Simulation summary

Task: estimate the r²SCAN+rVV10 result for In3CaN4 (space group P-43m, cubic).
Answer: density 5.62 g/cm^3, decomposition energy ΔEd (compound minus competing phases) 315 meV/atom, cohesion energy 3.79 eV per atom and total DOS at the Fermi energy 1.09 per eV per atom

Task: estimate the r2SCAN result for AlCo3Fe2 (space group Cmmm, orthorhombic).
Answer: density 7.64 g/cm^3, decomposition energy ΔEd (compound minus competing phases) 16 meV/atom, cohesion energy 4.84 eV per atom and total DOS at the Fermi energy 0.17 per eV per atom

Task: estimate the r2SCAN result for AlGa2OsTcGe (space group C2, monoclinic).
Answer: density 10.32 g/cm^3, decomposition energy ΔEd (compound minus competing phases) 54 meV/atom and cohesion energy 4.90 eV per atom

Task: estimate the r2SCAN result for HfLu4O8 (space group Cmcm, orthorhombic).
Answer: density 8.38 g/cm^3, decomposition energy ΔEd (compound minus competing phases) 81 meV/atom and cohesion energy 7.35 eV per atom

Task: estimate the r2SCAN result for Al15Co17 (space group P4/mmm, tetragonal).
Answer: density 6.42 g/cm^3, decomposition energy ΔEd (compound minus competing phases) 15 meV/atom, cohesion energy 4.68 eV per atom and total DOS at the Fermi energy 0.29 per eV per atom

Q: What does PBEsol give for Co6MgGe2Si4 (space group P6/mmm, hexagonal)?
A: The density is 6.82 g/cm^3, the decomposition energy ΔEd (compound minus competing phases) is 78 meV/atom and the total DOS at the Fermi energy is 0.38 per eV per atom.

Task: estimate the r2SCAN result for MoTi2Zr2 (space group R-3m, rhombohedral).
Answer: density 6.47 g/cm^3, decomposition energy ΔEd (compound minus competing phases) 42 meV/atom, cohesion energy 5.29 eV per atom and total DOS at the Fermi energy 0.87 per eV per atom

Task: estimate the r2SCAN result for SnSrSe2 (space group R-3m, rhombohedral).
Answer: density 5.12 g/cm^3, decomposition energy ΔEd (compound minus competing phases) 74 meV/atom and cohesion energy 3.87 eV per atom

Task: estimate the r2SCAN result for CuLi2As (space group P6_3/mmc, hexagonal).
Answer: density 4.27 g/cm^3, decomposition energy ΔEd (compound minus competing phases) -15 meV/atom, cohesion energy 3.07 eV per atom and total DOS at the Fermi energy 0.08 per eV per atom

Q: What does r²SCAN+U give for SrV2O5 (space group Pmmn)?
A: The density is 4.19 g/cm^3 and the decomposition energy ΔEd (compound minus competing phases) is -1 meV/atom.

Task: estimate the PBEsol result for ZnPt4Si3 (space group R3, rhombohedral).
Answer: density 13.61 g/cm^3, decomposition energy ΔEd (compound minus competing phases) 151 meV/atom and total DOS at the Fermi energy 0.28 per eV per atom

Task: estimate the r2SCAN result for NiPrO3 perovskite (space group Pnma, orthorhombic).
Answer: density 7.38 g/cm^3, decomposition energy ΔEd (compound minus competing phases) -109 meV/atom and total DOS at the Fermi energy 0.11 per eV per atom

Q: What does rev-vdW-DF2 give for ZnCuSeBr (space group R3m, rhombohedral)?
A: The density is 5.16 g/cm^3 and the decomposition energy ΔEd (compound minus competing phases) is 65 meV/atom.

Q: What does PBEsol give for HfZrAl6 (space group P4/mmm)?
A: The density is 5.24 g/cm^3, the decomposition energy ΔEd (compound minus competing phases) is 21 meV/atom and the total DOS at the Fermi energy is 0.32 per eV per atom.

Q: What does r2SCAN give for Fe8Sn (space group R-3)?
A: The density is 8.27 g/cm^3, the decomposition energy ΔEd (compound minus competing phases) is 26 meV/atom, the cohesion energy is 4.48 eV per atom and the total DOS at the Fermi energy is 0.51 per eV per atom.

Q: What does r2SCAN give for BAsO3 (space group Pna2_1, orthorhombic)?
A: The density is 3.24 g/cm^3 and the cohesion energy is 5.36 eV per atom.